| Compound | Case | Functional | Remark | Quadrupole coupling C_Q of ⁶⁷Zn [MHz] | Field-gradient asymmetry η |
|---|---|---|---|---|---|
| In-Ga-Zn oxide (amorphous, 1:1:4 metal atomic ratio) | Zn atom (bonded to 3 O and 1 H; to 4 O without the defect; 1.84 Å from the defect) at an O vacancy holding two H (charge 0; as two H on metals; the missing O was bonded to 1 In, 1 Ga and 2 Zn; nearest metals Ga at 1.8 Å, Zn at 2.1 Å, In at 2.4 Å, Zn at 2.6 Å and Ga at 3.3 Å) | DFT (r2SCAN) | such values missed their lab check; a learned potential made the glass | -27.9 | 0.76 |